DFT results

Compound  Space group  Method  Average nearest-neighbor distance at the 2-coordinate Te site [angstrom]
NaAlTe₂  C2, No. 5  r2SCAN  2.632
CsGaTe₂  C2/c, No. 15  r2SCAN  2.640